Calculated properties

Compound; System; Functional; Remark; Result
isolated neutral B–Rb diatomic system; lowest electronic state found, classical scattering, repulsive part of the potential, vs. center-of-mass energy; scalar-relativistic CCSD(T); not checked against measurements; "σ_MT(E = 100 eV) 2.57 Å²; σ_MT(E = 300 eV) 1.35 Å²; σ_MT(E = 1000 eV) 0.583 Å²; σ_MT(E = 3000 eV) 0.236 Å²"
isolated neutral Re–Bi diatomic system; lowest electronic state found, classical scattering, repulsive part of the potential, vs. center-of-mass energy; scalar-relativistic LDA; not checked against measurements; "σ_MT(E = 100 eV) 6.03 Å²; σ_MT(E = 300 eV) 3.98 Å²; σ_MT(E = 1000 eV) 2.34 Å²; σ_MT(E = 3000 eV) 1.36 Å²"
isolated neutral Br–Sn diatomic system; lowest electronic state found, classical scattering, repulsive part of the potential, vs. center-of-mass energy; scalar-relativistic r²SCAN; not checked against measurements; "σ_MT(E = 100 eV) 4.97 Å²; σ_MT(E = 300 eV) 3.12 Å²; σ_MT(E = 1000 eV) 1.75 Å²; σ_MT(E = 3000 eV) 0.912 Å²"
an isolated pair of neutral Sc atoms; lowest electronic state found, classical scattering by the repulsive part of the potential, by centre-of-mass energy; scalar-relativistic MP2; "not checked against measurements; far from CCSD(T), as second order isn't enough"; "σ_MT(E = 100 eV) 3.35 Å²; σ_MT(E = 300 eV) 1.93 Å²; σ_MT(E = 1000 eV) 0.966 Å²; σ_MT(E = 3000 eV) 0.444 Å²"
isolated neutral V–Ni diatomic system; lowest electronic state found, classical scattering, repulsive part of the potential, vs. center-of-mass energy; scalar-relativistic LDA; not checked against measurements; "σ_MT(E = 100 eV) 2.95 Å²; σ_MT(E = 300 eV) 1.86 Å²; σ_MT(E = 1000 eV) 1.01 Å²; σ_MT(E = 3000 eV) 0.529 Å²"
isolated neutral H–Se diatomic system; lowest electronic state found, classical scattering, repulsive part of the potential, vs. center-of-mass energy; scalar-relativistic MP2; not checked against measurements; "σ_MT(E = 100 eV) 0.907 Å²; σ_MT(E = 300 eV) 0.393 Å²; σ_MT(E = 1000 eV) 0.138 Å²; σ_MT(E = 3000 eV) 0.0438 Å²"
isolated neutral Cd–Ta diatomic system; lowest electronic state found, classical scattering, repulsive part of the potential, vs. center-of-mass energy; scalar-relativistic PBE0; not checked against measurements; "σ_MT(E = 100 eV) 5.30 Å²; σ_MT(E = 300 eV) 3.42 Å²; σ_MT(E = 1000 eV) 2.00 Å²; σ_MT(E = 3000 eV) 1.13 Å²"
an isolated pair of neutral Zn and Nb atoms; lowest electronic state found, classical scattering by the repulsive part of the potential, by centre-of-mass energy; scalar-relativistic LDA; not checked against measurements; "σ_MT(E = 100 eV) 4.06 Å²; σ_MT(E = 300 eV) 2.52 Å²; σ_MT(E = 1000 eV) 1.40 Å²; σ_MT(E = 3000 eV) 0.753 Å²"
isolated neutral Zn–Ru diatomic system; lowest electronic state found, classical scattering, repulsive part of the potential, vs. center-of-mass energy; scalar-relativistic r²SCAN; not checked against measurements; "σ_MT(E = 100 eV) 4.10 Å²; σ_MT(E = 300 eV) 2.57 Å²; σ_MT(E = 1000 eV) 1.42 Å²; σ_MT(E = 3000 eV) 0.778 Å²"
an isolated pair of neutral N and Na atoms; lowest electronic state found, classical scattering by the repulsive part of the potential, by centre-of-mass energy; scalar-relativistic LDA; not checked against measurements; "σ_MT(E = 100 eV) 1.57 Å²; σ_MT(E = 300 eV) 0.820 Å²; σ_MT(E = 1000 eV) 0.347 Å²; σ_MT(E = 3000 eV) 0.123 Å²"
isolated neutral Ge–Rb diatomic system; lowest electronic state found, classical scattering, repulsive part of the potential, vs. center-of-mass energy; scalar-relativistic CCSD(T); not checked against measurements; "σ_MT(E = 100 eV) 4.44 Å²; σ_MT(E = 300 eV) 2.64 Å²; σ_MT(E = 1000 eV) 1.42 Å²; σ_MT(E = 3000 eV) 0.748 Å²"
isolated neutral C–N diatomic system; lowest electronic state found, classical scattering, repulsive part of the potential, vs. center-of-mass energy; scalar-relativistic PBE0; not checked against measurements; "σ_MT(E = 100 eV) 1.13 Å²; σ_MT(E = 300 eV) 0.579 Å²; σ_MT(E = 1000 eV) 0.204 Å²; σ_MT(E = 3000 eV) 0.0664 Å²"
isolated neutral Pd–Os diatomic system; lowest electronic state found, classical scattering, repulsive part of the potential, vs. center-of-mass energy; scalar-relativistic CCSD(T); "not checked against measurements; less sure, as one determinant describes the pair poorly"; σ_MT(E = 100 eV) 4.99 Å²
isolated neutral Ni–Hg diatomic system; lowest electronic state found, classical scattering, repulsive part of the potential, vs. center-of-mass energy; scalar-relativistic PBE0; not checked against measurements; "σ_MT(E = 100 eV) 4.62 Å²; σ_MT(E = 300 eV) 2.93 Å²; σ_MT(E = 1000 eV) 1.65 Å²; σ_MT(E = 3000 eV) 0.926 Å²"
isolated neutral As–La diatomic system; lowest electronic state found, classical scattering, repulsive part of the potential, vs. center-of-mass energy; scalar-relativistic ωB97M-V; not checked against measurements; "σ_MT(E = 100 eV) 5.23 Å²; σ_MT(E = 300 eV) 3.22 Å²; σ_MT(E = 1000 eV) 1.76 Å²; σ_MT(E = 3000 eV) 0.922 Å²"
an isolated pair of neutral Cr and Xe atoms; lowest electronic state found, classical scattering by the repulsive part of the potential, by centre-of-mass energy; scalar-relativistic ωB97M-V; not checked against measurements; "σ_MT(E = 100 eV) 4.78 Å²; σ_MT(E = 300 eV) 2.91 Å²; σ_MT(E = 1000 eV) 1.51 Å²; σ_MT(E = 3000 eV) 0.783 Å²"
an isolated pair of neutral C and Hf atoms; lowest electronic state found, classical scattering by the repulsive part of the potential, by centre-of-mass energy; scalar-relativistic MP2; "not checked against measurements; less sure, as one determinant describes the pair poorly"; "σ_MT(E = 100 eV) 2.54 Å²; σ_MT(E = 300 eV) 1.55 Å²; σ_MT(E = 1000 eV) 0.772 Å²; σ_MT(E = 3000 eV) 0.362 Å²"
isolated neutral Ge–Hg diatomic system; lowest electronic state found, classical scattering, repulsive part of the potential, vs. center-of-mass energy; scalar-relativistic MP2; not checked against measurements; "σ_MT(E = 100 eV) 4.83 Å²; σ_MT(E = 300 eV) 3.17 Å²"
isolated neutral Y–Ta diatomic system; lowest electronic state found, classical scattering, repulsive part of the potential, vs. center-of-mass energy; scalar-relativistic ωB97M-V; not checked against measurements; "σ_MT(E = 100 eV) 4.96 Å²; σ_MT(E = 300 eV) 3.23 Å²; σ_MT(E = 1000 eV) 1.85 Å²; σ_MT(E = 3000 eV) 1.03 Å²"
isolated neutral O–Zn diatomic system; lowest electronic state found, classical scattering, repulsive part of the potential, vs. center-of-mass energy; scalar-relativistic Hartree-Fock; not checked against measurements; "σ_MT(E = 100 eV) 2.27 Å²; σ_MT(E = 300 eV) 1.27 Å²; σ_MT(E = 1000 eV) 0.617 Å²; σ_MT(E = 3000 eV) 0.279 Å²"
isolated neutral C–Rb diatomic system; lowest electronic state found, classical scattering, repulsive part of the potential, vs. center-of-mass energy; scalar-relativistic CCSD(T); not checked against measurements; "σ_MT(E = 100 eV) 2.60 Å²; σ_MT(E = 300 eV) 1.45 Å²; σ_MT(E = 1000 eV) 0.645 Å²; σ_MT(E = 3000 eV) 0.274 Å²"
isolated neutral Ar–Cr diatomic system; lowest electronic state found, classical scattering, repulsive part of the potential, vs. center-of-mass energy; scalar-relativistic CCSD(T); "not checked against measurements; less sure, as one determinant describes the pair poorly"; "σ_MT(E = 100 eV) 3.31 Å²; σ_MT(E = 300 eV) 1.89 Å²; σ_MT(E = 1000 eV) 0.944 Å²; σ_MT(E = 3000 eV) 0.436 Å²"
isolated neutral Sb–Xe diatomic system; lowest electronic state found, classical scattering, repulsive part of the potential, vs. center-of-mass energy; scalar-relativistic ωB97M-V; not checked against measurements; "σ_MT(E = 100 eV) 6.23 Å²; σ_MT(E = 300 eV) 3.87 Å²; σ_MT(E = 1000 eV) 2.16 Å²; σ_MT(E = 3000 eV) 1.14 Å²"
an isolated pair of neutral Te and Xe atoms; lowest electronic state found, classical scattering by the repulsive part of the potential, by centre-of-mass energy; scalar-relativistic LDA; not checked against measurements; "σ_MT(E = 100 eV) 6.26 Å²; σ_MT(E = 300 eV) 3.90 Å²; σ_MT(E = 1000 eV) 2.16 Å²; σ_MT(E = 3000 eV) 1.14 Å²"
isolated neutral Ne–Sn diatomic system; lowest electronic state found, classical scattering, repulsive part of the potential, vs. center-of-mass energy; scalar-relativistic LDA; not checked against measurements; "σ_MT(E = 100 eV) 3.42 Å²; σ_MT(E = 300 eV) 2.05 Å²; σ_MT(E = 1000 eV) 0.999 Å²; σ_MT(E = 3000 eV) 0.470 Å²"
isolated neutral Ca–Au diatomic system; lowest electronic state found, classical scattering, repulsive part of the potential, vs. center-of-mass energy; scalar-relativistic PBE0; not checked against measurements; "σ_MT(E = 100 eV) 4.40 Å²; σ_MT(E = 300 eV) 2.77 Å²; σ_MT(E = 1000 eV) 1.54 Å²; σ_MT(E = 3000 eV) 0.812 Å²"
an isolated pair of neutral Br and Pd atoms; lowest electronic state found, classical scattering by the repulsive part of the potential, by centre-of-mass energy; scalar-relativistic CCSD(T); "not checked against measurements; less sure, as one determinant describes the pair poorly"; σ_MT(E = 3000 eV) 0.863 Å²
isolated neutral He–Re diatomic system; lowest electronic state found, classical scattering, repulsive part of the potential, vs. center-of-mass energy; scalar-relativistic LDA; not checked against measurements; "σ_MT(E = 100 eV) 1.69 Å²; σ_MT(E = 300 eV) 0.902 Å²; σ_MT(E = 1000 eV) 0.392 Å²; σ_MT(E = 3000 eV) 0.157 Å²"
an isolated pair of neutral P and Ba atoms; lowest electronic state found, classical scattering by the repulsive part of the potential, by centre-of-mass energy; scalar-relativistic Hartree-Fock; not checked against measurements; "σ_MT(E = 100 eV) 4.83 Å²; σ_MT(E = 300 eV) 2.80 Å²; σ_MT(E = 1000 eV) 1.35 Å²; σ_MT(E = 3000 eV) 0.638 Å²"
isolated neutral La–Ir diatomic system; lowest electronic state found, classical scattering, repulsive part of the potential, vs. center-of-mass energy; scalar-relativistic LDA; not checked against measurements; "σ_MT(E = 100 eV) 5.27 Å²; σ_MT(E = 300 eV) 3.68 Å²; σ_MT(E = 1000 eV) 2.22 Å²; σ_MT(E = 3000 eV) 1.26 Å²"
isolated neutral Pd–Hg diatomic system; lowest electronic state found, classical scattering, repulsive part of the potential, vs. center-of-mass energy; scalar-relativistic Hartree-Fock; not checked against measurements; "σ_MT(E = 100 eV) 5.73 Å²; σ_MT(E = 300 eV) 3.69 Å²; σ_MT(E = 1000 eV) 2.11 Å²; σ_MT(E = 3000 eV) 1.19 Å²"
an isolated pair of neutral In and I atoms; lowest electronic state found, classical scattering by the repulsive part of the potential, by centre-of-mass energy; scalar-relativistic CCSD(T); not checked against measurements; "σ_MT(E = 100 eV) 5.66 Å²; σ_MT(E = 300 eV) 3.68 Å²"